- ZnF2(110) with one added ZnF2 unit, ligand transfer F* + HCl → Cl* + HF, which hands Cl to the added Zn atom (originally bonded to 5 F), 1.65 nm² cell: HSE06-D3(BJ)//r2SCAN+rVV10 (remark: not checked against measurements) adsorption energy before reaction (negative if bound) -0.61 eV, reaction energy (from the separated reactants to the adsorbed products, before desorption) -0.98 eV, reaction energy (from the separated reactants to the separated products, in the surface's lowest form found) -0.53 eV
- bare InP(111)A(2×2) slab, reaction GaCl3(g) → GaCl2* + Cl* (dissociative adsorption; GaCl2 goes to the P atom and Cl to the In atom) at two bonded surface atoms (bare In and bare P), surface cell area 1.80 nm²: HSE06-D3(BJ)//r2SCAN+rVV10 (remark: not checked against measurements) adsorption energy before reaction (negative if bound) -2.36 eV, reaction energy (from the separated reactants to the product, at the best site found) -0.51 eV
- Si(100)-(2×1), with one H on each dimer atom, reaction Si-H* + Si(OEt)4 → Si-OEt* + SiH(OEt)3 (ligand's swap with surface hydrogen), 1.18 nm² cell: HSE06-D3(BJ)//r2SCAN+rVV10 (remark: not checked against measurements) adsorption energy before reaction (negative if bound) -0.71 eV, reaction energy (from the separated reactants to the separated products) 0.36 eV, reaction energy (from the separated reactants to the separated products, at the best site found) 0.29 eV, reaction energy (from the separated reactants to the adsorbed products, before desorption) -0.20 eV, desorption energy of the gaseous product 0.56 eV
- bare Rh(111) surface, etch step CF4(g) → CF3 (on 1 Rh) + F (on 3 Rh) (CF4 breaking its C-F bond), surface unit cell of 0.99 nm²: rev-vdW-DF2//r2SCAN+rVV10 (remark: not checked against measurements; its electronic state is in doubt; r2SCAN+rVV10's magnetism here may be an artefact) adsorption energy before reaction (negative if bound) -0.14 eV, reaction energy (from the separated reactants to the product) -0.26 eV